DFT results

CuSn2 in I4/mcm by PET-OMAD-S (machine-learned potential) -> lowest q = 0 optical phonon frequency ν_opt (minus sign if imaginary) 72.74 cm⁻¹
AlScZr2 in Pmm2 by GGA-PBEsol -> lowest q = 0 optical phonon frequency ν_opt (minus sign if imaginary) 124.8 cm⁻¹
half-Heusler MnCoTe, -1.5% uniaxial strain parallel to [111] by PET-OMat-S (machine-learned potential) -> lowest q = 0 optical phonon frequency ν_opt (minus sign if imaginary) 177.7 cm⁻¹
InGaS2 in P21/m, +1.6% biaxial strain in the (010) plane by r²SCAN -> lowest q = 0 optical phonon frequency ν_opt (minus sign if imaginary) 35.94 cm⁻¹
rhombohedral Pb6CdSTe6 in R3m by GGA-PBEsol -> lowest q = 0 optical phonon frequency ν_opt (minus sign if imaginary) 23.75 cm⁻¹
SrAu2GeS2Se2 in C2, on the lattice of SrAg2GeS2Se2 by PET-OMat-S (machine-learned potential) -> lowest q = 0 optical phonon frequency ν_opt (minus sign if imaginary) 30.02 cm⁻¹
cubic Re3Si in Pm-3n by HISS -> lowest q = 0 optical phonon frequency ν_opt (minus sign if imaginary) -61.07 cm⁻¹
trigonal Ti3S2Se3Te in P3m1, sheared by +1.8% between the [11-20] and [1-100] axes by rVV10 -> lowest q = 0 optical phonon frequency ν_opt (minus sign if imaginary) 22.80 cm⁻¹
tetragonal ScZr2MgN in P4/mmm by PET-OMat-S (machine-learned potential) -> lowest q = 0 optical phonon frequency ν_opt (minus sign if imaginary) 172.9 cm⁻¹
rhombohedral ScAs3Te6 in R3m by HSE06+D3(BJ) -> lowest q = 0 optical phonon frequency ν_opt (minus sign if imaginary) 17.54 cm⁻¹
cubic AgSnSb in F-43m, +2.25% [001] uniaxial strain, lateral dimensions fixed by PBEsol+D3(BJ) -> lowest q = 0 optical phonon frequency ν_opt (minus sign if imaginary) 71.05 cm⁻¹
ZrGeO4 in Cmmm by SevenNet-0 (machine-learned potential) -> lowest q = 0 optical phonon frequency ν_opt (minus sign if imaginary) 134.8 cm⁻¹